We ran r²SCAN on Sc$_3$GeS$_2$ in Immm and found that its mass per unit volume is 3.99 g cm⁻³, its decomposition energy (negative if stable) is -11 meV/atom, its cohesive energy per atom is 5.41 eV atom⁻¹ and its DOS(E$_F$) is 0.29 per eV per atom. When MnFe3Al4 in P4/mmm is calculated with r²SCAN, the mass per unit volume is 5.26 g cm⁻³, the decomposition energy (negative if stable) is 6 meV/atom, the cohesive energy per atom is 4.21 eV atom⁻¹ and the DOS(E$_F$) is 0.40 per eV per atom. We ran r²SCAN on Sc$_2$Au$_2$Sn in P4/mbm and found that its mass per unit volume is 9.83 g cm⁻³, its decomposition energy (negative if stable) is 50 meV/atom, its cohesive energy per atom is 4.44 eV atom⁻¹ and its DOS(E$_F$) is 0.34 per eV per atom. We ran r²SCAN on MnP-type IrSi in Pnma and found that its mass per unit volume is 12.95 g cm⁻³, its decomposition energy (negative if stable) is -28 meV/atom, its cohesive energy per atom is 6.63 eV atom⁻¹ and its DOS(E$_F$) is 0.35 per eV per atom. Experimentally, IrSi (Pnma) has a density of 13.067 g/cm³ (MnP type, X-ray density). We ran r²SCAN on Y$_3$GaTe$_2$ in C2/m and found that its mass per unit volume is 5.72 g cm⁻³, its decomposition energy (negative if stable) is 13 meV/atom, its cohesive energy per atom is 4.62 eV atom⁻¹ and its DOS(E$_F$) is 0.22 per eV per atom. When Ti$_2$S$_3$ in C2/m is calculated with r²SCAN, the mass per unit volume is 3.65 g cm⁻³, the decomposition energy (negative if stable) is 22 meV/atom, the cohesive energy per atom is 5.27 eV atom⁻¹ and the DOS(E$_F$) is 0.51 per eV per atom. As measured, Ti2S3 (hexagonal) has a density of 3.71 g/cm³ (theoretical density). When calcite-type VBO$_3$ is calculated with r²SCAN, the mass per unit volume is 4.07 g cm⁻³, the decomposition energy (negative if stable) is -16 meV/atom and the cohesive energy per atom is 6.49 eV atom⁻¹. When Ni$_2$B in I4/mcm is calculated with r²SCAN, the mass per unit volume is 8.32 g cm⁻³, the decomposition energy (negative if stable) is -20 meV/atom, the cohesive energy per atom is 5.45 eV atom⁻¹ and the DOS(E$_F$) is 0.57 per eV per atom. Experimentally, it has a density of 8.03 g/cm³ (X-ray). We ran r²SCAN on Fe$_5$Co$_6$Ge in Immm and found that its mass per unit volume is 8.46 g cm⁻³, its decomposition energy (negative if stable) is 5 meV/atom, its cohesive energy per atom is 4.84 eV atom⁻¹ and its DOS(E$_F$) is 0.26 per eV per atom. We ran r²SCAN on ZrTi$_2$C$_2$ in R-3m and found that its mass per unit volume is 5.21 g cm⁻³, its decomposition energy (negative if stable) is 96 meV/atom, its cohesive energy per atom is 6.86 eV atom⁻¹ and its DOS(E$_F$) is 0.58 per eV per atom. When BaNi4O8 in R-3m is calculated with r2SCAN+U, the mass per unit volume is 4.68 g cm⁻³ and the decomposition energy (negative if stable) is 41 meV/atom. We ran r²SCAN on Fe$_7$Al$_3$ in R-3m and found that its mass per unit volume is 6.41 g cm⁻³, its decomposition energy (negative if stable) is 72 meV/atom, its cohesive energy per atom is 4.48 eV atom⁻¹ and its DOS(E$_F$) is 0.99 per eV per atom. When Ba$_2$RhO$_4$ in I4/mmm is calculated with r²SCAN, the mass per unit volume is 6.86 g cm⁻³, the decomposition energy (negative if stable) is 10 meV/atom, the cohesive energy per atom is 5.13 eV atom⁻¹ and the DOS(E$_F$) is 0.40 per eV per atom. We ran r2SCAN+rVV10 on TlGeS$_2$ in Pnma and found that its mass per unit volume is 5.58 g cm⁻³, its decomposition energy (negative if stable) is -4 meV/atom and its cohesive energy per atom is 3.61 eV atom⁻¹. We ran r2SCAN+rVV10 on AgCdAlTe$_3$ in Cm and found that its mass per unit volume is 5.50 g cm⁻³, its decomposition energy (negative if stable) is 20 meV/atom and its cohesive energy per atom is 3.04 eV atom⁻¹. When Ti$_4$NbCo$_5$ in P4/mmm is calculated with GGA-PBEsol, the mass per unit volume is 7.48 g cm⁻³, the decomposition energy (negative if stable) is 15 meV/atom and the DOS(E$_F$) is 0.77 per eV per atom. When Gd$_4$SnSe$_3$ in R-3m is calculated with HSE, the mass per unit volume is 7.72 g cm⁻³ and the decomposition energy (negative if stable) is 53 meV/atom. We ran r²SCAN on DyZn in Cmcm (no spin) and found that its mass per unit volume is 8.22 g cm⁻³ and its DOS(E$_F$) is 0.866 per eV per atom. When defect chalcopyrite ZnGa$_2$S$_4$ is calculated with r²SCAN, the mass per unit volume is 3.77 g cm⁻³ and the cohesive energy per atom is 3.60 eV atom⁻¹. Experimentally, ZnGa2S4 (I-4) has a density of 3.8 g/cm³ (thiogallate). We ran r2SCAN+rVV10 on AgCuI$_2$ in I-42d and found that its mass per unit volume is 5.82 g cm⁻³ and its cohesive energy per atom is 2.76 eV atom⁻¹. We ran r²SCAN on Rb$_2$LiVS$_4$ in Fddd and found that its mass per unit volume is 2.63 g cm⁻³, its decomposition energy (negative if stable) is -20 meV/atom and its cohesive energy per atom is 3.83 eV atom⁻¹. When KCaBO$_3$ in C2/c is calculated with r²SCAN, the mass per unit volume is 2.85 g cm⁻³, the decomposition energy (negative if stable) is -12 meV/atom and the cohesive energy per atom is 5.71 eV atom⁻¹. We ran r²SCAN on RhZn$_3$ in I4/mmm and found that its mass per unit volume is 9.22 g cm⁻³, its decomposition energy (negative if stable) is 22 meV/atom, its cohesive energy per atom is 2.83 eV atom⁻¹ and its DOS(E$_F$) is 0.31 per eV per atom. When Ba$_6$N$_3$Br$_2$F in P-3m1 is calculated with r²SCAN, the mass per unit volume is 5.34 g cm⁻³, the decomposition energy (negative if stable) is 4 meV/atom and the cohesive energy per atom is 4.13 eV atom⁻¹.